{"compound": "ordered HfS₀.₅Se₀.₅Te", "space_group": "P3m1", "system": "I dopant on a S site, 1/4 substitution", "method": "LAK", "remark": "doubtful: it includes the strain energy of another functional's geometry", "substitution energy [eV]": 0.76}
{"compound": "CuPt-ordered In₀.₅Ga₀.₅As", "system": "Sn dopant on an In site, 1/7 substitution", "method": "r2SCAN meta-GGA", "remark": "doubtful", "substitution energy [eV]": 1.17}
{"compound": "Pt-Hg compound PtHg₄", "space_group": "Im-3m", "system": "Ni dopant on a Pt site, 1/5 substitution", "method": "GGA-PBEsol", "substitution energy [eV]": 0.52}
{"compound": "ordered Ba₀.₅Sr₀.₅Hf₀.₅Ti₀.₅O₃", "space_group": "I-4", "system": "Sb dopant on a Ti site, 1/4 substitution", "method": "MACE-MPA-0 (machine-learned potential)", "substitution energy [eV]": 5.18}
{"compound": "rhombohedral tricalcium silicate", "space_group": "R3m", "system": "Cl dopant on an O site (site 6 of 9), 1/15 substitution", "method": "RPBE", "remark": "doubtful: it includes the strain energy of another functional's geometry", "substitution energy [eV]": 4.56}
{"compound": "ordered BiSbSe₀.₅Te₂.₅", "system": "Sn dopant on a Sb site (next to 1 Se and 5 Te) in a sheet, 1/4 substitution", "method": "GGA-PBEsol", "substitution energy [eV]": -0.02}
{"compound": "LuScO3", "space_group": "P3m1", "system": "Pb substituting for Sc, 1 in 6", "method": "GGA-PBE", "remark": "doubtful: it includes the strain energy of another functional's geometry", "substitution energy [eV]": 7.54}
{"compound": "lanthanum yttrium oxide (LaYO₃)", "space_group": "P3m1", "system": "Cd dopant on an Y site, 1/6 substitution", "method": "GGA-PBE", "remark": "doubtful: it includes the strain energy of another functional's geometry", "substitution energy [eV]": 7.91}
{"compound": "niobium manganese cobalt antimonide (Nb₂MnCoSb₂)", "space_group": "R3m", "system": "Ni dopant on a Co site, 1/4 substitution", "method": "SevenNet-0 (machine-learned potential)", "substitution energy [eV]": 0.10}
{"compound": "hafnium tin sulfide (HfSnS₄)", "space_group": "P3m1", "system": "P dopant on a S site (site 3 of 4), 1/16 substitution", "method": "rev-vdW-DF2", "remark": "doubtful", "substitution energy [eV]": 2.77}
{"compound": "SnTiSrBaO₆", "space_group": "I-4", "system": "In dopant on a Ti site, 1/4 substitution", "method": "GGA-PBEsol", "substitution energy [eV]": 7.04}
{"compound": "Ti₂CN", "space_group": "R-3m", "system": "F dopant on a N site, 1/7 substitution", "method": "SevenNet-l3i5 (machine-learned potential)", "substitution energy [eV]": -0.80}
{"compound": "tin silicide (SnSi₂)", "space_group": "P3m1", "system": "Co dopant on a Si site (site 6 of 8), 1/32 substitution", "method": "PBE+rVV10L", "remark": "doubtful: it includes the strain energy of another functional's geometry", "substitution energy [eV]": 0.98}
{"compound": "berndtite (tin disulfide)", "space_group": "P-3m1", "system": "N dopant on a S site, 1-in-18 doping, with +1.6% equibiaxial strain parallel to (0001)", "method": "r2SCAN+rVV10", "substitution energy [eV]": 3.03}
{"compound": "ordered Sn₀.₂₅Ge₀.₅Si₀.₂₅O₂", "space_group": "Imm2", "system": "Sb dopant on a Ge site (site 1 of 2), 1/6 substitution", "method": "r2SCAN meta-GGA", "substitution energy [eV]": 2.64}
{"compound": "KPd2O3", "space_group": "R-3m", "system": "Ba substituting for K, 1 in 8", "method": "r2SCAN meta-GGA", "substitution energy [eV]": -1.82}
{"compound": "WMoSeTe3", "space_group": "P-3m1", "system": "Cl substituting for Te (site 2 of 3), 1 in 18", "method": "rev-vdW-DF2", "substitution energy [eV]": 0.20}
{"compound": "CuPt-ordered Ga₀.₅Al₀.₅As", "system": "Si dopant on a Ga site, 1/7 substitution", "method": "DFT-LDA", "remark": "doubtful: it includes the strain energy of another functional's geometry", "substitution energy [eV]": 1.48}
{"compound": "trichromium silicide (Cr₃Si)", "space_group": "Fm-3m", "system": "Mo dopant on a Cr site (next to 4 Cr and 4 Si), 1/24 substitution", "method": "SCAN", "remark": "doubtful: it includes the strain energy of another functional's geometry", "substitution energy [eV]": 0.82}
{"compound": "ordered In₀.₅Ga₀.₅Se", "space_group": "R3m", "system": "Hg dopant on a Ga site, 1/7 substitution", "method": "PET-OMat-S+D3(BJ) (machine-learned potential)", "substitution energy [eV]": 0.77}
{"compound": "K₄PCl", "space_group": "R-3m", "system": "C dopant on a P site, 1/4 substitution", "method": "PBE+D4", "remark": "doubtful: it includes the strain energy of another functional's geometry", "substitution energy [eV]": 5.69}
{"compound": "indium gallium phosphide (In₅Ga₂P₇)", "space_group": "Cm", "system": "Pb dopant on an In site (site 3 of 3), 1/10 substitution", "method": "PBE+D3(BJ)", "remark": "doubtful: it includes the strain energy of another functional's geometry", "substitution energy [eV]": 1.50}
{"compound": "WSSe", "space_group": "P-6m2", "system": "Bi substituting for W (next to 6 S), 1 in 8", "method": "rev-vdW-DF2", "substitution energy [eV]": 5.23}
{"compound": "SnHfSi₂O₈", "space_group": "I-4m2", "system": "Sc dopant on a Sn site, 1/4 substitution", "method": "GGA-PBE", "remark": "doubtful", "substitution energy [eV]": -3.88}